Simulation summary

At the MACE-MPA-0 (machine-learned potential) level, PbFeO<sub>2</sub> (space group P4/mmm, No. 123) (remark: doubtful: it relaxed to a cell whose proportions differ from the given one's by over 8%) shows a bulk modulus of 119 GPa.
According to PET-MAD-S 1.6 (machine-learned potential), Cd4SSeTe2 (space group Pm, No. 6) has a bulk modulus of 44 GPa.
According to r²SCAN, MgCdSnGeO6 (space group R3) has a volume of 11.0 Å³ per atom.
According to GW (G₀W₀@PBE), Ga<sub>2</sub>AlP<sub>3</sub> (space group I-4m2, No. 119) (at 2 GPa) has a calculated smallest direct gap of 2.462 eV.
According to PBEsol, a 2D slab of VReS4 (on the lattice of MoReS4) has an ionization potential of 5.68 eV.
At the PET-OMat-S (machine-learned potential) level, Re<sub>3</sub>Co<sub>5</sub> (space group Pmm2, No. 25) (-1.2% (010) biaxial strain) shows a volume of 12.3 Å³ per atom.
At the PBE level, zirconium silicate (ZrSiO<sub>4</sub>) (space group C2, No. 5) shows a calculated smallest direct gap of 4.604 eV.
According to PBE, a 2D form of Sb<sub>2</sub>SeTe<sub>2</sub> (ε<sub>biax</sub> = +3% in plane) has an energy relative to the unstrained cell of 13.77 meV/atom and a mean in-plane stress, positive in tension of 2.101 N/m.
According to PBEsol, Cu<sub>2</sub>InAlO<sub>4</sub> (space group Imm2, No. 44) (-3% (100) biaxial strain) has a lattice constant a of 3.148 Å, a lattice constant b of 22.07 Å, a lattice constant c of 5.256 Å, a density of 6.055 g/cm³, a mean distance to the nearest neighbour of 1.843 Å and a shortest distance from In to its first shell of neighbours of 2.124 Å.
At the HSE06@PBE level, W2MoO9 (space group Cmmm) (-1.5% uniaxial strain along [010]) shows a calculated smallest direct gap of 2.614 eV.
According to PBEsol, Cr<sub>2</sub>AlGaO<sub>6</sub> (space group R3, No. 146) (remark: not the ground state) has a calculated band gap of 1.50 eV.
At the PBEsol level, W<sub>2</sub>PtNi (space group Pmmm, No. 47) (+1.5% (001) biaxial strain) shows a density of states within about 0.2 eV of the Fermi level of 0.797 states/eV per atom, a mean Fermi velocity of 3.574 10⁵ m/s and a mean in-plane stress, positive in tension of 8.977 GPa.